## (101) surface of α-cristobalite SiO2 with 4.9 F/nm², ligand transfer F* + Al(C2H5)3 → C2H5* + AlF(C2H5)2, which hands C2H5 to a top Si atom (originally bonded to 3 O and 1 F), 1.63 nm² surface cell
ωB97M-V//r2SCAN+rVV10 results
remark: r2SCAN+rVV10 missed its lab check on barriers; a higher saddle may lie on the way
activation energy from the adsorbed state: 0.77 eV
transition-state energy relative to the separated reactants: 0.07 eV
transition-state energy relative to the adsorbed products: 1.53 eV
highest overall barrier between any state and a later state, with the desorption step counted: 0.77 eV

## a-Si3N4 with 4.3 NH2/nm² and 4.3 NH/nm², etch step (*N)Si(OH)3 + H2O(g) → *NH + Si(OH)4(g) (H2O breaking the last Si-N back bond; once the site has reacted with 2 H2O), initial coordination shell of the reacting Si: 3 O at 1.63, 1.64 and 1.64 Å plus 1 N at 1.71 Å, scissile bond 1.71 Å, supercell area 1.16 nm²
r2SCAN+rVV10 results
remark: this method missed its lab check on barriers; its edge-sharing tetrahedra may be unusually reactive; one patch of a glass that a learned potential made; one site of one small amorphous model; the surface is metastable, as it has a lower form
activation energy from the adsorbed state: 1.58 eV
transition-state energy relative to the separated reactants: 0.90 eV
backward activation energy Ea,b (adsorbed products as reference): 1.08 eV

## Ge(100)-(2×1):H, one H per surface dimer atom, reaction Ge-H* + SiH3(NiPr2) → Ge-SiH3* + HNiPr2 (ligand exchange on a hydrogen-ended surface), 1.28 nm² surface cell
RPBE//r2SCAN+rVV10 results
remark: not checked against measurements
highest minimum-to-saddle barrier: 0.74 eV
reverse barrier (largest rise from a minimum to a saddle): 0.75 eV

## slab of Si(111) in which every first-layer atom is bonded to one OH, etch step (*Si)3Si(OH) + HF(g) → (*Si)2SiF(OH) + *SiH (HF breaking the Si-Si back bond), 1.15 nm² surface cell
rev-vdW-DF2//r2SCAN+rVV10 results
remark: r2SCAN+rVV10 missed its lab check on barriers
activation energy from the adsorbed state: 1.69 eV
transition-state energy relative to the separated reactants: 0.91 eV
ΔE‡_rev: 1.59 eV

## bare a-Al2O3, etch step *AlF + HF(g) → *AlF-F + H (on 1 O) (HF splitting its H-F bond; once the site has reacted with 1 HF), at a site with one Al that starts bonded to F at 1.66, O at 1.71, O at 1.79 and O at 1.83 Å, 1.11 nm² cell
HSE06-D3(BJ)//r2SCAN+rVV10 results
remark: not checked against measurements; one patch of a glass that a learned potential made
activation energy from the adsorbed state: 0.27 eV
transition-state energy relative to the separated reactants: -0.58 eV
ΔE‡_rev: 0.52 eV